{"compound": "niobium oxide (NbO)", "system": "(110) film, ca. 8 Å thick", "method": "DFT (PBEsol)", "lattice constant a [Å]": 4.191, "lattice constant b [Å]": 5.927, "mean distance to the nearest neighbour [Å]": 2.051, "height between the outermost atoms [Å]": 6.002}
{"compound": "Al2As3In8P6Sb", "space_group": "Pm", "method": "PET-MAD-S 1.6 (machine-learned potential)", "longitudinal speed of sound in a polycrystal [km/s]": 4.590, "transverse speed of sound in a polycrystal [km/s]": 2.468, "elastic Debye temperature [K]": 276.1}
{"compound": "FeCo intermetallic", "space_group": "Pm-3m", "system": "(110) facet, film 9.9 angstroms in thickness", "method": "DFT (PBEsol)", "mean distance to the nearest neighbour [Å]": 2.385, "distance between the film's outermost nuclei [Å]": 7.977, "shortest distance between two atoms [Å]": 2.326}
{"compound": "FeB-type TiSi", "space_group": "Pnma", "system": "(100) surface, 6.5 Å film", "method": "DFT (PBE)", "remark": "doubtful", "density of states within about 0.2 eV of the Fermi level [states/eV per atom]": 0.554}